Computed values

amorphous oxide of Ga and Zn in the atomic ratio 1:2, Zn atom (bonded to 4 O; 3.01 Å from the defect) at interstitial H (charge -1; as a hydroxyl; nearest metals Ga at 2.4 Å, Zn at 2.5 Å, Zn at 2.5 Å, Zn at 2.6 Å and Zn at 3.0 Å); DFT-r2SCAN (remark: not checked against measurements; a learned potential made the glass; it may ionize in a larger cell; metals trap two of the electrons, and in HSE06 such forms are almost never as stable as charge +1; without the cell's charged background, about 0.2 eV higher per unit of positive charge; with the core hole its sign may differ); initial-state Zn 1s binding-energy shift (relative to its element's mean in the defect-free film) 0.05 eV; initial-state Zn 1s binding-energy shift (relative to the same atom without the defect) -0.13 eV
a-InGaZnO4 (cooling rate 270 K/ps), Zn atom (bonded to 4 O; 3.90 Å from the defect) at an O vacancy (charge 0; the missing O was bonded to 1 In, 1 Ga and 2 Zn; nearest metals Ga at 1.5 Å, In at 1.9 Å, Zn at 2.2 Å, Zn at 2.5 Å and In at 3.5 Å); DFT-r2SCAN (remark: not checked against measurements; a learned potential made the glass; with the core hole its sign may differ); initial-state Zn 1s binding-energy shift (relative to its element's mean in the defect-free film) 0.15 eV; initial-state Zn 1s binding-energy shift (relative to the same atom without the defect) 0.13 eV
amorphous oxide of In and Zn in the atomic ratio 1:2, Zn atom (bonded to 4 O; 3.79 Å from the defect) at interstitial H (charge -1; as H on metal; nearest metals Zn at 1.7 Å, Zn at 1.7 Å, Zn at 1.8 Å, Zn at 2.8 Å and In at 3.2 Å); DFT-r2SCAN (remark: not checked against measurements; a learned potential made the glass; it may ionize in a larger cell; usually not the lowest form at this charge; without the cell's charged background, about 0.2 eV higher per unit of positive charge; with the core hole its sign may differ); initial-state Zn 1s binding-energy shift (relative to its element's mean in the defect-free film) -0.17 eV; initial-state Zn 1s binding-energy shift (relative to the same atom without the defect) -0.04 eV
amorphous oxide with a metal composition of In:Ga:Zn = 1:1:4, Zn atom (bonded to 4 O; 2.47 Å from the defect) at an O vacancy (charge +2; the missing O was bonded to 1 In, 1 Ga and 1 Zn; nearest metals In at 2.3 Å, Zn at 2.5 Å, Ga at 2.7 Å, In at 3.4 Å and In at 3.5 Å); DFT-r2SCAN (remark: not checked against measurements; a learned potential made the glass; without the cell's charged background, about 0.2 eV higher per unit of positive charge; with the core hole its sign may differ); initial-state Zn 1s binding-energy shift (relative to its element's mean in the defect-free film) 0.38 eV; initial-state Zn 1s binding-energy shift (relative to the same atom without the defect) 0.45 eV
amorphous oxide of In and Zn in the atomic ratio 1:5, Zn atom (bonded to 4 O; 3.25 Å from the defect) at interstitial H (charge -1; as H on metal; nearest metals Zn at 1.6 Å, Zn at 1.7 Å, Zn at 2.4 Å, Zn at 2.6 Å and Zn at 3.1 Å); DFT-r2SCAN (remark: not checked against measurements; a learned potential made the glass; usually not the lowest form at this charge; without the cell's charged background, about 0.2 eV higher per unit of positive charge; with the core hole its sign may differ); initial-state Zn 1s binding-energy shift (relative to its element's mean in the defect-free film) 0.22 eV; initial-state Zn 1s binding-energy shift (relative to the same atom without the defect) 0.05 eV
amorphous In-Ga-Zn oxide (In:Ga:Zn = 4:2:3), Zn atom (bonded to 4 O; 2.49 Å from the defect) at interstitial H (charge -1; as a hydroxyl; nearest metals Zn at 2.5 Å, Zn at 2.5 Å, In at 2.6 Å, In at 2.9 Å and In at 3.0 Å); DFT-r2SCAN (remark: not checked against measurements; a learned potential made the glass; it may ionize in a larger cell; metals trap two of the electrons, and in HSE06 such forms are almost never as stable as charge +1; without the cell's charged background, about 0.2 eV higher per unit of positive charge; with the core hole its sign may differ); initial-state Zn 1s binding-energy shift (relative to its element's mean in the defect-free film) 0.10 eV; initial-state Zn 1s binding-energy shift (relative to the same atom without the defect) 0.49 eV
amorphous oxide of In and Zn in the atomic ratio 1:1, Zn atom (bonded to 3 O; to 4 O without the defect; 3.11 Å from the defect) at interstitial H (charge -1; as a hydroxyl; nearest metals In at 2.6 Å, In at 2.7 Å, In at 2.7 Å, Zn at 2.9 Å and Zn at 3.1 Å); DFT-r2SCAN (remark: not checked against measurements; a learned potential made the glass; metals trap two of the electrons, and in HSE06 such forms are almost never as stable as charge +1; includes a lasting rearrangement of the glass; without the cell's charged background, about 0.2 eV higher per unit of positive charge; with the core hole its sign may differ); initial-state Zn 1s binding-energy shift (relative to its element's mean in the defect-free film) 0.65 eV; initial-state Zn 1s binding-energy shift (relative to the same atom without the defect) 0.90 eV
amorphous oxide with a metal composition of In:Ga:Zn = 10:1:1, Zn atom (bonded to 4 O; 2.52 Å from the defect) at interstitial H (charge -1; as a hydroxyl; nearest metals Zn at 2.5 Å, In at 2.6 Å, In at 2.6 Å, In at 3.0 Å and In at 3.3 Å); DFT-r2SCAN (remark: not checked against measurements; a learned potential made the glass; it may ionize in a larger cell; metals trap two of the electrons, and in HSE06 such forms are almost never as stable as charge +1; without the cell's charged background, about 0.2 eV higher per unit of positive charge; with the core hole its sign may differ); initial-state Zn 1s binding-energy shift (relative to its element's mean in the defect-free film) -0.01 eV; initial-state Zn 1s binding-energy shift (relative to the same atom without the defect) 0.27 eV